Compound & Symmetry & System & Functional & Mean density of states in a window of roughly ±0.4 eV centred on E$_F$ [states/eV per atom] \\
\hline
orthorhombic Ta$_2$WGe$_6$ & C222 & point defect Bi$_{\mathrm{Ge}}$ (next to 5 Ge, 2 Ta and 3 W), site fraction 1/24 & HSE06 & 0.265 \\
cubic Hf$_6$InSb & Pm$\bar{3}$ & point defect Sn$_{\mathrm{Sb}}$, site fraction 1/4 & HSE06 & 0.827 \\